Simulation summary

crystal	space group	case	theory	work function [eV]
Pt2NiCu3	C2/m	(100) slab, 11.7 Å slab	r2SCAN+rVV10	4.89
Sr2MgAu	P4/mmm	(110) slab, 10.8 Å slab	r2SCAN	2.57
AgAsS	Pnma	(001) slab, 14.8 Å slab	LAK	4.84
Fe2Co3Pt5	P4/mmm	(110) slab, 7.6 Å slab	r2SCAN	4.99
MgFe4Rh5	P4/mmm	(110) surface, 8.4 Å film	HSE06	4.50
Ca3Ag2Zn	P4/mmm	(110) slab, 5.1 Å slab	HSE06	2.80
BaZnAl3	I-4m2	(100) slab, 6.7 Å slab	r2SCAN+SOC	3.41
V2MoFe	Fm-3m	(110) surface, 8.3 Å film	HISS+SOC	4.90